| Compound | Symmetry | System | Functional | Remark | Result |
|---|---|---|---|---|---|
| SrSiS3 | C2/m, no. 12 | (100) face, outermost layer Sr, subsurface 2 S, from the bulk band edges | HSE06 | - | electron affinity 3.00 eV |
| Hg2MgS3 | Imm2, no. 44 | v_{Mg} defect, defect formation energy minimized over growth conditions | r2SCAN+rVV10 with HSE06 band edges | - | formation energy with Fermi level at valence band top (charge -2) 3.34 eV |
| GeSe2O6 | P21/c, no. 14 | (001) face, outermost layer O, subsurface Se, from the bulk band edges | r2SCAN | - | electron affinity 2.64 eV |
| chalcopyrite copper indium telluride | - | (101) face, outermost layer Te, subsurface In, from the bulk band edges | r2SCAN+rVV10 | - | ionization potential 4.84 eV |
| beta-gallium oxide | C2/m, no. 12 | (Be_{Ga} + Ca_{Ga}) complex | HSE06 | the host may rearrange around Be_Ga–Ca_Ga(+1); shallow levels aren't counted | highest stable charge 1 e |
| Mg2AsN3 | Cmc21 | N vacancy, site 8b at 0.15 0.19 0.41 | HSE06 | further charges may be stable | transition level above valence band (+1/0) 3.47 eV; transition level below conduction band (+1/0) 0.63 eV |
| Ca5Sn2As6 | Pbam | As on Sn's site, in the growth that favours it most | r2SCAN+rVV10 with HSE06 band edges | - | formation energy with Fermi level at valence band top (charge +1) 0.59 eV; formation energy with Fermi level at valence band top (charge 0) 0.87 eV; formation energy with Fermi level at valence band top (charge -1) 1.37 eV |
| orthorhombic antiperovskite Sr3SiO | - | Li_{Sr} defect, on the 8d position, fractional coordinates 0.22, 0.03, 0.72 | r2SCAN+rVV10 with HSE06 band edges | - | transition level above valence band (0/-1) 0.01 eV; transition level below conduction band (0/-1) 0.70 eV |
| Ho2Si4CN6 | P21/c | Ho vacancy, site 4e at 0.17 0.07 0.91, in the growth that favours it most | r2SCAN with HSE06 band edges | - | formation energy with Fermi level at valence band top (charge +2) 6.26 eV; formation energy with Fermi level at valence band top (charge -2) 9.01 eV; formation energy with Fermi level at valence band top (charge -3) 10.82 eV |
| Y3LaO6 | C2, no. 5 | v_{O} defect, growth environment most conducive to this defect, lattice site 4c (0.11, 0.4, 0.7) | r2SCAN with HSE06 band edges | further charges may be stable | formation energy with Fermi level in mid gap -1.12 eV |
| HgxCd1−xTe (x = 0.886) | F-43m, no. 216 | randomly substituted solid solution | r2SCAN+rVV10 | - | mean nearest neighbour distances (Hg–Te) 2.83 Å; mean nearest neighbour distances (Cd–Te) 2.82 Å |
| bixbyite yttrium oxide | - | (N_{O} + Si_{Y}) complex | HSE06 | - | transition level above valence band (+1/0) 2.33 eV; transition level below conduction band (+1/0) 3.33 eV; transition level above valence band (0/-2) 4.87 eV; transition level below conduction band (0/-2) 0.79 eV |
| AsTeSe | C2/m, no. 12 | (51-2) face, outermost layer As (out of AsTeSe), subsurface TeSe (out of AsTeSe) and AsTeSe | r2SCAN+rVV10 | - | computed gap at face 0.33 eV |
| C8H16FeN4Na2O4S2 | P21/c, no. 14 | (001) face, outermost layer 2 H (out of CH2), subsurface C (out of CH2), H, H, HN, H, H, CO, C, S, HO, N, C, Na2Fe, C, N, HO, S, C, CO, H, H, HN, H, H, CH2, CH2 and H | r2SCAN+rVV10 | - | surface energy 0.21 J/m2 |
| SrB4S7 | Pmn21, no. 31 | (110) face, outermost layer S, subsurface Sr, from the bulk band edges | HSE06 | - | electron affinity 2.26 eV |
| tungsten digermanide | Pnma, no. 62 | dilute-limit Ga incorporation | r2SCAN | it replaces Ge | heat of solution at saturation 0.06 eV; change of volume -0.2 Å³ per solute atom |
| yttrium fluoride | Pnma, no. 62 | Ta diffusing interstitially, orthorhombic, 5+ charge state | r2SCAN | The lowest form's or the saddle's largest moves, in the smaller cell and then in HSE06, add up to over 0.8 Å, so HSE06's value is less sure | migration barrier (along [0 1 0]) 1.53 eV; upper bound on the migration barrier (in all three dimensions) 1.81 eV |
| molybdenum disulfide | P63/mmc, no. 194 | Hf diffusing interstitially, bulk 2H, neutral charge state | HSE06 | In r2SCAN a form with the displaced host atom further from the guest, or the host further rearranged, lies up to 0.3 eV below the lowest compact form; If the spin changes on the way, to 2 unpaired electrons, the barrier in r2SCAN could be as low as 1.14 eV | migration barrier (within the (0 0 1) plane) 1.51 eV |
| Er5Mg24 | I-43m | (100) surface, ending in Er over 2 Mg and, on the other side, ending in 2 Mg over 4 Mg | r2SCAN | - | mean surface energy 0.90 J/m²; mean tensile surface stress averaged over directions 0.4 N/m |
| stibnite antimony trisulfide | Pnma, no. 62 | v_{S} defect, 4c site (0.2, 0.25, 0.31) | r2SCAN+rVV10 with HSE06 band edges | further charges may be stable | transition level above valence band (+2/0) 1.15 eV; transition level below conduction band (+2/0) 0.68 eV |
| serrabrancaite (MnPO4·H2O) | - | (001) face, outermost layer half a layer of Mn, subsurface O | r2SCAN+U | - | filled surface states above valence top 0.31 eV; empty surface states below conduction bottom 0.21 eV; tensile surface stress averaged over directions -0.6 N/m |
| Cd2HgMgSe4 | I-42m, no. 121 | Fe_{Mg} defect | r2SCAN+rVV10 with HSE06 band edges | - | transition level above valence band (+1/0) 0.96 eV; transition level below conduction band (+1/0) 0.65 eV |
| Bi6TeO12 | R-3, no. 148 | Cl_{O} defect, Wyckoff site 18f, x = 0.04, y = 0.2, z = 0.39, optimal growth conditions for forming this defect | r2SCAN+rVV10 with HSE06 band edges | - | formation energy with Fermi level at valence band top (charge +1) 0.53 eV; formation energy with Fermi level at valence band top (charge 0) 3.16 eV; formation energy with Fermi level at valence band top (charge -1) 4.60 eV |
| AlZn3Pt4 | I4/mmm, no. 139 | (001) face, outermost layer half a layer of Zn, subsurface 2 Pt | r2SCAN | - | surface energy 1.61 J/m2 |
| SrAgAsO4 | Cmcm | F on O's site, site 8f at 0 0.25 0.56, in equilibrium with the phases into which the crystal would decompose | r2SCAN with HSE06 band edges | - | formation energy with Fermi level in mid gap 1.79 eV |
| SrSnSiO5 | C2/c | (130) surface, ending in 2 O over O, from the bulk band edges | r2SCAN | - | electron affinity 3.08 eV |
| Sn4SrTe5 | Immm, no. 71 | (103) face, outermost layer half a layer of SrTe, subsurface SnTe, from the bulk band edges | r2SCAN+rVV10 | - | ionization potential 4.00 eV |
| Ga3ZnON3 | P1, no. 1 | v_{Ga} defect, position 1a, x/a = 0.5, y/b = 0.0, z/c = 0.51 | r2SCAN with HSE06 band edges | further charges may be stable | zero phonon line (electron capture at charge +1) 1.38 eV; relaxation energy (electron capture at charge +1) 1.44 eV |
| Ti3Ba4O10 | Fmm2, no. 42 | (110) face, outermost layer half a layer of O, subsurface half a layer of O, BaO, Ti, half a layer of O and BaO | r2SCAN | - | tensile surface stress averaged over directions -0.5 N/m |
| BaSi2O2N2 | Pbcn, no. 60 | P_{Si} defect | r2SCAN with HSE06 band edges | - | transition level above valence band (+1/0) 4.40 eV; transition level below conduction band (+1/0) 0.03 eV |
| CoSO4 | Pnma | (100) surface, ending in O over S and 3 O, from the bulk band edges | HSE06 | - | ionization potential 10.38 eV |
| MgGeN2 | Cm | Ge on N's site, site 2a at 0.2 0 0.09 | DD-RSH-CAM | further charges may be stable | transition level above valence band (0/-1) 2.46 eV; transition level below conduction band (0/-1) 0.94 eV |